Computed values

the asymmetric 52.2° Σ75 (3 -4 0)/(2 -11 10) grain boundary of CsCl-type RuAl with interstitial oxygen (MLIP stability rank 90/127 (rank 1 most stable), solute coverage 0.75 atoms/nm²) was studied in DFT-r2SCAN (remark: not checked against measurements), where its segregation energy relative to the most stable site in bulk RuAl (negative if bound) equals 0.15 eV.
AlMe2(OiPr) adsorbed on bare amorphous InGaZnO4 (non-dissociative adsorption, θ = 0.86 nm⁻²) was studied in RPBE-D3//r2SCAN+rVV10 (remark: not checked against measurements; one small patch, and a learned potential made the glass; counts from the monomer, though the vapour can be largely dimers), where its binding energy to the surface (negative if bound) equals -2.94 eV.
Within detailed balance with unit sticking on r2SCAN+rVV10//rev-vdW-DF2, NO adsorbed on Mo/N-terminated β-Mo2N(001) (remark: the same calculation in rev-vdW-DF2 missed its lab check on binding energies) is found to have a desorption rate constant at 200 °C, log10(k/s⁻¹) of -23.2, a desorption rate constant at 300 °C, log10(k/s⁻¹) of -16.1 and a desorption rate constant at 400 °C, log10(k/s⁻¹) of -11.2.
the elementary step *SiCl2OC(CH3)(CHC(CH3)(O)) → *acac + *SiCl2 over CoSi2(111) (Si-terminated) (acac: acetylacetonate) was studied in harmonic transition-state theory on optB88-vdW//rev-vdW-DF2 (remark: the same calculation in rev-vdW-DF2 missed its lab check on barriers), where its log10 of the rate constant of the forward reaction in s⁻¹ at 200 °C equals 9.4, its log10 of the rate constant of the forward reaction in s⁻¹ at 300 °C equals 10.3, its log10 of the rate constant of the forward reaction in s⁻¹ at 400 °C equals 11.0 and its 300 °C reverse rate constant per site at unit coverages, log10(k/s⁻¹) equals 11.5.
gaseous W(CO)2(PH3) (name: dicarbonyl(phosphine)tungsten) was studied in ωB97M-V//ωB97X-D3(BJ), where its W 5d character of the vertically ionized orbital equals 72 %, its O 2p character of the vertically ionized orbital equals 12 %, its C 2p character of the vertically ionized orbital equals 7 %, its H 1s character of the vertically ionized orbital equals 6 % and its RMS radius of the vertically ionized orbital equals 1.8 Å.
a single Cu adatom at an A-type step on Cu(111) with Ru in every other edge site was studied in transition-state theory on r2SCAN+rVV10 with PBEsol's prefactor (remark: this method missed its lab check on barriers; the added element's arrangement is assumed), where its single-path hop rate of a step-attached adatom along the step foot at 25 °C equals 3.4e+06 s⁻¹, its single-path hop rate of a step-attached adatom along the step foot at 100 °C equals 5.7e+07 s⁻¹, its single-path hop rate of a step-attached adatom along the step foot at 250 °C equals 1.4e+09 s⁻¹ and its single-path hop rate of a step-attached adatom along the step foot at 400 °C equals 8.4e+09 s⁻¹.
Within optB88-vdW//rev-vdW-DF2, *CH3C(CH)CH2 + *O → *CH3C(CH)CH + *OH on Mo(110) (remark: the same calculation in rev-vdW-DF2 missed its lab check) is found to have an E_act vs. separately adsorbed reactants of 1.33 eV.
Within ωB97M-V//ωB97X-D3(BJ), the gas-phase silylation Sc(MeCp)3 + SiH4 → Sc(MeCp)2(SiH3) + MeCpH (MeCpH: 1-methylcyclopentadiene) is found to have a ratio of the Eckart tunneling-corrected to the uncorrected rate constant for the highest TS at 100 °C of 2.2, a ratio of the Eckart tunneling-corrected to the uncorrected rate constant for the highest TS at 200 °C of 1.7, a ratio of the Eckart tunneling-corrected to the uncorrected rate constant for the highest TS at 300 °C of 1.4 and a ratio of the Eckart tunneling-corrected to the uncorrected rate constant for the highest TS at 400 °C of 1.3.
Within a collision-limit estimate on PBE0-D3(BJ) with Lindemann falloff, the gas-phase reaction Zr(N(CH3)2)3Cp → Zr(N(CH3)2)2Cp + N(CH3)2 (remark: not checked against measurements) is found to have an upper bound on the rate constant as log10(k/s⁻¹), 300 °C, 100 Pa N2 of -10.2.
Within harmonic transition-state theory on optB88-vdW//rev-vdW-DF2, the reaction Rh(CH2CHCHCH2)(Cp)* → Rh(cyclo[CCHCHCHCH])(CH2CHCHCH2)* + H* on Rh(211) (remark: the same calculation in rev-vdW-DF2 missed its lab check on barriers) is found to have a log10 of the rate constant of the forward reaction in s⁻¹ at 200 °C of 7.4, a log10 of the rate constant of the forward reaction in s⁻¹ at 300 °C of 8.3, a log10 of the rate constant of the forward reaction in s⁻¹ at 400 °C of 9.0, a 300 °C reverse rate constant per site at unit coverages, log10(k/s⁻¹) of 0.1 and a log10 of the reactive sticking coefficient at 300 °C of 0.0.
Within binary-encounter-Bethe (BEB) theory on Hartree-Fock orbitals with an ωB97M-V threshold, gaseous ZnHF (name: fluorohydridozinc) (remark: not checked against measurements) is found to have a total electron-impact ionization cross section at 200 eV of 3.74 Å², a total electron-impact ionization cross section at 500 eV of 2.62 Å² and a total electron-impact ionization cross section at 1000 eV of 1.74 Å².
Ni-covered NiSi2(111) surface with Si termination (atomic Ni adlayer) (slab cell with a surface area of 1.15 nm²) was studied in r2SCAN+rVV10//rev-vdW-DF2 (remark: not checked against measurements), where its adlayer formation energy per adsorbate at 0.9/nm², with bulk Ni as the reference state equals -0.28 eV and its adlayer formation energy per adsorbate at 2.6/nm², with bulk Ni as the reference state equals -0.32 eV.
Within transition-state theory on r2SCAN+rVV10, the etch step (*O)3Si(CH3) + HF(g) → (*O)3SiF + CH4(g) (HF replacing CH3) on amorphous SiO2 with 4.1 Si-CH3 per nm² (bonded neighbors of one Si in the initial state: O (1.62 Å), O (1.64 Å), O (1.67 Å), C (1.85 Å), lateral cell area 1.45 nm²) (remark: this method missed its lab check on barriers; may include the release of crowding strain; one patch of a glass that a learned potential made; one site of one small amorphous model) is found to have a log10 of the rate per vacant site in s⁻¹ for barrier crossing from the gas phase, 1 Torr and 25 °C of -19.5, a log10 of the rate per vacant site in s⁻¹ for barrier crossing from the gas phase, 1 Torr and 250 °C of -10.2, a log10 of the rate per vacant site in s⁻¹ for barrier crossing from the gas phase, 1 Torr and 600 °C of -5.2, a log10 of the rate coefficient in s⁻¹ for crossing the activation barrier from the adsorbed state, 25 °C of -16.6, a log10 of the rate coefficient in s⁻¹ for crossing the activation barrier from the adsorbed state, 250 °C of -4.6 and a log10 of the rate coefficient in s⁻¹ for crossing the activation barrier from the adsorbed state, 600 °C of 1.8.
Within transition-state theory on optB88-vdW//r2SCAN+rVV10, the reaction SiH2(NEt2)2 → SiH(NEt2)2* + H* (SiH2(NEt2)2 = bis(diethylamino)silane) at a full inhibitor layer of (dimethylamino)trimethylsilane (bound by SiMe3(NMe2) → SiC5H14N* + ½ H2; 1.9 per nm²), less one molecule per cell, on pristine Ru(0001) (lateral cell area 1.57 nm², under 10 Pa of gas) (remark: not checked against measurements; assumes that the H is carried off; the inhibitors move aside, over an unknown barrier; with estimated vibrations) is found to have a log₁₀ of the net reaction rate per surface site (s⁻¹) at 150 °C, side reactions ignored of 4.3, a log₁₀ of the net reaction rate per surface site (s⁻¹) at 250 °C, side reactions ignored of 4.2 and a log₁₀ of the net reaction rate per surface site (s⁻¹) at 350 °C, side reactions ignored of 4.2.
Within ωB97M-V//ωB97X-D3(BJ), gaseous Al(allyl)3 (name: tris(allyl)aluminium) is found to have an energy of the optimised, rearranged cation relative to the vertically ionised molecule of -0.62 eV.
Within r2SCAN on PBEsol geometries, chemical (antisite) disorder in nickel monosilicide (Pnma, #62) (long-range order parameter S = 0.50, with 1 fully ordered and 0 fully disordered) (remark: the lattice partly rebuilt itself on relaxing; a cell changed shape, which a film might not allow) is found to have a density of states at the Fermi level of 0.33 states/(eV atom) and a ΔE per atom with respect to the ideal crystal of 0.202 eV atom⁻¹.
the gas-phase dissociative ionization e⁻ + Si(NH2)(OMe)3 → Si(OMe)3 + NH2⁺ + 2 e⁻ was studied in r2SCAN-D4//ωB97X-D3(BJ) (remark: not checked against measurements), where its thermochemical reaction threshold ΔE(0 K) equals 15.69 eV.
Within DFT-r2SCAN, oxygen-site sulfur in baddeleyite-type hafnium oxide (O site surrounded by 3 Hf atoms averaging 2.08 Å away, m_tot(q = +1) = 1 μB, m_tot(q = 0) = 0 μB) (remark: it has rearranged away from the named sites; one charge is never the lowest (negative U); such barriers missed their lab check, and real ones can be far lower) is found to have an Eb,n (classical, CC diagram, q = +1 before capture) of 1.03 eV and a nonradiative electron capture barrier in the Marcus approximation, charge state +1 before capture of 1.69 eV.
Within r2SCAN ΔSCF on r2SCAN+rVV10 geometries, a surface Al atom (bonded to F and 4 O, and to N of the adsorbate; 1.7 Å below the adsorbate-free surface's top heavy atom) beside intact adsorbed pyridine on amorphous Al2O3 with a surface fluorine density of 7.2 nm⁻² (surface coverage 0.90 nm⁻²) (remark: its lab check passed, but had no case like this; one small patch, and a learned potential made the glass; the surface is metastable, as it has a lower form) is found to have a XPS chemical shift of Al 2p3/2 from the substrate component of 0.34 eV, an initial-state Al 2p3/2 chemical shift referenced to the substrate signal of 0.34 eV and a relaxation contribution to the Al 2p3/2 chemical shift with respect to the substrate peak of 0.00 eV.
tetragonal (P42/nmc) HfO2 with Sc on 6.25% of the cation sites and Ta on 6.25% of the cation sites (stress-free, one quasi-random Hf28Sc2Ta2O64 cell) was studied in r2SCAN+rVV10 (remark: this method missed its lab check; the cell is held, and may deform if free; functionals disagree widely), where its ⟨ε^S⟩, static relative permittivity equals 74.6, its smallest principal component of the clamped static dielectric tensor equals 17.8, its median principal value of the static relative permittivity tensor, constant strain equals 87.0 and its highest principal static relative permittivity at constant strain equals 119.0.
Within CCSD(T)//ωB97X-D3(BJ), gaseous CBr3I (name: tribromoiodomethane) is found to have an IE_v of 9.62 eV.
A surface Ni atom (bonded to H, 6 Al and 3 Ni, and to Se of the adsorbate; 0.1 Å below the adsorbate-free surface's top heavy atom; one of 2 alike) beside reacted H2Se (split into Se (on Al and Ni) and 2 × H (on Ni)) on clean NiAl(110) surface (surface coverage 1.08 nm⁻²) was studied in RPBE ΔSCF on r2SCAN+rVV10 geometries (remark: its lab check passed, but had no case like this; other products may be lower), where its binding energy of the Ni 2p3/2 photoemission line (zero at the Fermi level, calibrated using one measured line) equals 852.77 eV and its XPS chemical shift of Ni 2p3/2 from the substrate component equals -0.10 eV.
An O atom (bonded to 1 Ga and 3 Zn at 1.93 to 2.02 Å) in amorphous Ga-Zn mixed oxide with a molar Ga-to-Zn ratio of 1:2 (no defects, quench #1) was studied in DFT-r2SCAN (remark: such values missed their lab check; a learned potential made the glass), where its electric quadrupole coupling constant C_Q of the O-17 nucleus equals 1.46 MHz and its ηQ equals 0.59.
lanthanum aluminate (Imma, #74) was studied in DFT (LDA), where its static dielectric constant ε0 (at 0 K) equals 25.3.